Computed values

Formula  Case  Functional  Remark  Core-level C 1s binding energy (from the vacuum level of the adsorbate-free surface, calibrated to one measured line) [eV]
bare (-111) surface of monoclinic HfO2  C atom (bonded to H, 2 C and Co; one of 5 alike) of intact adsorbed CoCp(CO)2, areal coverage of 0.76 per square nanometer  PBEsol ΔSCF on r²SCAN+rVV10 geometries  its lab check passed, but had no case like this  289.83
clean β-Si3N4(0001) surface  C atom (in C6H14NSi; bonded to 2 H and C, and to Si of the surface; C-C 1.58 Å, C-surface Si 1.88 Å) of reacted SiH3(NiPr2) (split into C6H14NSi (on N and Si), H (on Si) and 2 × H (on N)), areal coverage of 0.67 per square nanometer  r²SCAN ΔSCF on r²SCAN+rVV10 geometries  its lab check passed, but had no case like this; the surface is metastable, as it has a lower form; other products may be lower  289.67
pristine surface of amorphous Al2O3  C atom (bonded to 3 H and N; one of 2 alike) of intact adsorbed HNMe2, areal coverage of 0.90 per square nanometer  PBEsol ΔSCF on r²SCAN+rVV10 geometries  one small patch, and a learned potential made the glass  292.20
bare β-Ga2O3(010)  C atom (in C4H10AlO; bonded to 3 H and C; 2.6 Å above the adsorbate-free surface's top heavy atom) of reacted AlMe2(OiPr) (split into C4H10AlO (on Ga and O) and CH3 (on Ga)), coverage 0.73 per nm²  HSE06 ΔSCF on r²SCAN+rVV10 geometries  its lab check passed, but had no case like this; the surface is metastable, as it has a lower form; other products may be lower  290.33
hydroxylated α-cristobalite SiO2(101) (single silanols, 4.9 OH/nm²)  C atom (in C5H14OSbSiTe; bonded to 2 H, O and C) of the adsorbed product of the step O-Sb(OEt)2* + Te(SiMe3)2 → O-Sb(OEt)(Te(SiMe3))* + SiMe3(OEt) (earlier: Sb(OEt)3 binds at O-H and loses OEt as EtOH), areal coverage of 0.61 per square nanometer  PBEsol ΔSCF on r²SCAN+rVV10 geometries  its lab check passed, but had no case like this; the product may have lower forms; less sure, as electrons probably drifted into a level that the hole pulls down  291.86